* elemental silicon (Si), (001) surface, 9.5-Å-thick slab passivated with hydrogen: DFT (PBEsol) distance between the film's outermost nuclei other than H 8.087 Å, shortest distance between two atoms other than H 2.338 Å